rev-vdW-DF2 gives one Co atom on free-standing pristine monolayer 1H-TaS2 (at the transition state for passing through) an energy cost of deforming the sheet of 3.01 eV.

r²SCAN ΔSCF on r²SCAN+rVV10 geometries predicts that an O atom (in HMoO3; bonded to Mo, and to Hf of the surface; one of 2 alike) of the adsorbed product of the step O-MoO2Cl* + H2O → O-MoO2(OH)* + HCl (earlier: MoO2Cl2 binds at O-H and loses Cl as HCl) on hydroxylated m-HfO2(-111) slab with 2.3 singly coordinated and 2.3 bridge-bonded OH groups per nm² of surface (adsorbed at a surface density of 0.76 × 10¹⁴ per cm²) (remark: its lab check passed, but had no case like this; the product may have lower forms) has a BE(O 1s) relative to E_vac of the surface prior to adsorption (single-line experimental calibration) of 535.88 eV, an O 1s core-level shift with respect to the substrate line of 0.67 eV, an O 1s initial-state shift vs. the substrate line of 0.83 eV and a ΔBE_final(O 1s) vs. substrate peak of -0.16 eV.

r2SCAN meta-GGA predicts that an O atom (bonded to 3 In and 1 Zn; 3.23 Å from the defect) at an O vacancy (charge 0; the missing O was bonded to 4 In; nearest metals In at 1.7 Å, In at 1.9 Å, In at 2.1 Å, In at 2.6 Å and Zn at 3.2 Å) in amorphous In-Ga-Zn oxide (In:Ga:Zn = 5:1:3) (remark: such values missed their lab check; a learned potential made the glass; it may ionize in a larger cell) has a ¹⁷O C_Q of 2.17 MHz and an EFG asymmetry parameter η of 0.45.

RPBE//rev-vdW-DF2 predicts that C2H4* dissociation to CH2CH* + H* on O/Mo(110) with 8.0 O atoms/nm² (slab cell with a surface area of 1.12 nm²) (remark: not checked against measurements; the layer rearranges into a higher form than its reference, and a lower one may exist) has an energy of reaction with all species adsorbed separately of 0.18 eV.

PBEsol ΔSCF on r²SCAN+rVV10 geometries gives a surface Ti atom (bonded to 5 N, and to O of the adsorbate; 0.1 Å below the adsorbate-free surface's top heavy atom) beside intact adsorbed SiMe3(OEt) on clean TiN(100) surface (adsorbed at a surface density of 0.86 × 10¹⁴ per cm²) (remark: its lab check passed, but had no case like this) a Ti 2p3/2 core-level shift with respect to the substrate line of 0.16 eV.

HSE06 ΔSCF on r²SCAN geometries predicts that an O atom (neighbours Ga at 1.89 Å (which has 4 O), Zn at 1.97 Å (4 O), Zn at 2.06 Å (4 O), In at 2.15 Å (5 O)) in amorphous In-Ga-Zn oxide (In:Ga:Zn = 1:2:1) (defect-free, quenched sample 2) (remark: not checked against measurements; a learned potential made the glass) has a ΔEB(O 1s) with respect to the pristine-film O average of 0.65 eV.

transition-state theory on r²SCAN+rVV10 gives the reaction O-H* + HfCl4 → O-HfCl3* + HCl at a full inhibitor layer of 2,2,6,6-tetramethyl-3,5-heptanedione (enol) (bound by Hthd + OH* → C11H19O2* + H2O; 1.4 per nm²), less one molecule per cell, on amorphous SiO2 with 4.1 OH per nm² (1.45 nm² cell, gas at 10 Pa) (remark: not checked against measurements; one patch of a glass that a learned potential made; the slab has a lower form; with estimated vibrations) an Arrhenius parameter Ea for the rate constant from the adsorbed state at 250 °C of 0.47 eV, a lg(A/s⁻¹) for the forward reaction of the adsorbed reactant, T = 250 °C of 13.1, a log10 of the surface reaction rate constant relative to the adsorbed state, k in s⁻¹, T = 250 °C of 8.5, a decadic logarithm of the reverse reaction rate constant, k in s⁻¹, at 250 °C of 12.8, a kB T² d ln k_des/dT for the gaseous product at 250 °C of 0.30 eV and a log10 of the prefactor of desorption of the gaseous product in s⁻¹ at 250 °C of 15.6.

LAK ΔSCF on r²SCAN geometries gives an O atom (of a hydroxyl; neighbours Zn at 1.98 Å (which has 4 O), Zn at 2.02 Å (4 O), Zn at 2.06 Å (4 O); H at 0.970 Å; 0.97 Å from the defect) at interstitial H (charge -1; as a hydroxyl; nearest metals Zn at 2.5 Å, Zn at 2.5 Å, Zn at 2.6 Å, Zn at 2.6 Å and Zn at 3.1 Å) in gallium zinc oxide (amorphous, 1 Ga per 5 Zn) (remark: a learned potential made the glass; metals trap two of the electrons, and in HSE06 such forms are almost never as stable as charge +1; includes a lasting rearrangement of the glass; without the cell's charged background, about 0.2 eV higher per unit of positive charge) a ΔEB(O 1s) with respect to the pristine-film O average of 2.05 eV.

PBEsol on rescaled r²SCAN geometries predicts that a free-standing 1.07 nm thick (111) film of NiAl (space group Pm-3m) (13 atomic layers, both faces Al-terminated, with 7.1 H atoms/nm² adsorbed in an ordered layer on the top face) has an electronic density of states D(EF) per atom of the conducting material of 0.632 states/(eV atom).

r²SCAN + transition-state theory with r²SCAN vibrations gives LuSi (space group Cmcm, no. 63) (0.2 at.% Lu-rich) (remark: this method missed its lab check on diffusion in compounds; a lower path may exist) an Ea of the formula-unit net-transport diffusivity (not tracer) at 300 °C, ∥ c of 2.33 eV, a log10[Df.u. (cm² s⁻¹)] for net mass transport, not tracer diffusion, at 100 °C, ∥ c of -35.2, a log10[Df.u. (cm² s⁻¹)] for net mass transport, not tracer diffusion, at 300 °C, ∥ c of -24.1, a log10[Df.u. (cm² s⁻¹)] for net mass transport, not tracer diffusion, at 400 °C, ∥ c of -21.1, a D0,c(formula unit), net transport, not tracer of 0.0003 cm²/s and a pressure-derived activation volume Va of the formula-unit mass-transport diffusivity (non-tracer), along [001] of 0.35 atomic volumes.

r2SCAN meta-GGA predicts that an O atom (bonded to 4 Zn; 3.66 Å from the defect) at interstitial H (charge -1; as a hydroxyl; nearest metals Zn at 2.3 Å, Zn at 2.4 Å, Zn at 2.5 Å, Zn at 2.7 Å and Zn at 2.9 Å) in indium zinc oxide (amorphous, 1 In per 3 Zn) (remark: such values missed their lab check; a learned potential made the glass; it may ionize in a larger cell; metals trap two of the electrons, and in HSE06 such forms are almost never as stable as charge +1; includes a lasting rearrangement of the glass; the sign means little, as η is near 1) has a ¹⁷O C_Q of -3.19 MHz and an EFG asymmetry parameter η of 0.97.

r²SCAN-D4//ωB97X-D3(BJ) gives gaseous CO (name: carbon monoxide) (remark: this method's mean absolute error is over its lab check's limit) an IE_v of 13.84 eV.

r²SCAN+rVV10 gives a Cl atom (in Cl4Ta; bonded to Ta, and to Si of the surface) of reacted TaCl5 (split into Cl4Ta (on Si) and Cl (on Si)) on unpassivated silicon (100) in the p(2×2) tilted-dimer structure (adsorbed at a surface density of 0.85 × 10¹⁴ per cm²) (remark: other products may be lower) a chlorine–tantalum bond length of 2.62 Å, a Cl–Si(surf) bond length of 2.23 Å and a vertical offset Δz from the highest non-H atom of the pre-adsorption surface of 1.5 Å.

r²SCAN+rVV10 gives wurtzite Al0.75Sc0.25N with 16.7% Gd on the cation sublattice (relaxed lattice parameters and positions (zero stress), one Al28Sc12Gd8N48 SQS, no configurational averaging) a crystal density of 4.494 g/cm3, an effective polar phonon frequency (⊥ c) of 553 cm-1 and an effective frequency of polar phonons polarized along c of 447 cm-1.

LC-ωPBE-D3(BJ)/SMD//B3LYP-D4 predicts that the wet-etch step in which aqueous OH⁻ breaks the Si-O bond of the SiO2 cluster model Si(OH)2F-OSi(OH)3 (1 further explicit water, etchant at 1 mol/L, associative path) (remark: this method missed its lab check; the change with temperature is unreliable; with so few waters the separated reactants lie too high, so the etchant seems too reactive) has a log10 of the pseudo-first-order Eyring rate constant per bond in s⁻¹ at 80 °C and 1 mol/L etchant of 6.7.

r²SCAN+rVV10 predicts that an N atom (bonded to 2 C and Si, and to Si of the surface) of intact adsorbed SiMe3(NMe2) on bare (0001) face of beta-Si3N4 (adsorbed at a surface density of 0.67 × 10¹⁴ per cm²) (remark: the surface is metastable, as it has a lower form; at best metastable, as a reacted form is lower) has a nitrogen–carbon bond length of 1.51 Å, a nitrogen–silicon bond length of 1.90 Å, a N–Si(surf) bond length of 1.91 Å and a vertical offset Δz from the highest non-H atom of the pre-adsorption surface of 1.6 Å.